DFT results

| Formula | Symmetry | Method | Remark | Total magnetic moment per atom [μB/atom] | expt. |
|---|---|---|---|---|---|
| InNbO3 | R3m, rhombohedral | r2SCAN | - | 0.00 | - |
| cubic strontium difluoride | Fm-3m, cubic | r2SCAN+U+rVV10 | - | 0.00 | - |
| MnAu2 | I4/mmm, tetragonal | r2SCAN | the magnetic order is undecided | 1.41 | saturation moment per atom 1.16 μB (in a saturating field, field-induced ferromagnetic state, above 20 kOe) |
| Ca7HgSi8Te8O48 | P312, trigonal | r2SCANh | - | 0.00 | - |
| CdSbO3 | R3 | r2SCAN+rVV10 | - | 0.00 | - |
| MnFe5Al4 | C2/m, monoclinic | r2SCAN | - | 0.00 | - |
| Co8AlO4(PO4)3F4 | P1 | r2SCAN+U | - | 0.00 | - |
| Cu2CdSiTe3S | Cm | r2SCAN+rVV10 | - | 0.00 | - |
| RbZn2(BO3)Cl2 | R32, rhombohedral | HSE06 | - | 0.00 | - |
| ordered Ba2Hf0.125Ti0.875Se4 | Cm, monoclinic | HSEsol | - | 0.00 | - |
| HfNb2Mo | F-43m, cubic | r2SCAN | - | 0.00 | - |
| ScCoAl | Amm2, orthorhombic | r2SCAN | the magnetic order is undecided | 0.33 | - |
| Ti3Ta2C4 | P-3m1, trigonal | r2SCAN | - | 0.00 | - |
| Ag2ZrF7 | P21/c, monoclinic | r2SCAN+rVV10 | - | 0.10 | - |
| Mn5Ga2Si | Cmcm | r2SCAN | the magnetic order is undecided | 0.00 | - |
| Cu8Sn | I4/mmm, tetragonal | r2SCAN+rVV10 | - | 0.00 | - |
| Ba2V2O7 | P-1 | HSE06 | - | 0.00 | - |
| ZrO2 (zirconium(IV) oxide) | P42/nmc, tetragonal | r2SCAN | - | 0.00 | - |
| Tl5Cu14Se10 | C2/m, monoclinic | r2SCAN+rVV10 | - | 0.00 | - |
| MgV2O5 | Cmcm, orthorhombic | r2SCAN+rVV10 | - | 0.00 | - |
| BiSb7Te12 | C2/m | r2SCAN | - | 0.00 | - |
| Sr2Mg(AsO4)2 | P21/c, monoclinic | r2SCAN | - | 0.00 | - |
| half-Heusler ZrIrAs | - | r2SCANh | - | 0.00 | - |
| BaMgO2 | R-3m, rhombohedral | r2SCAN | - | 0.00 | - |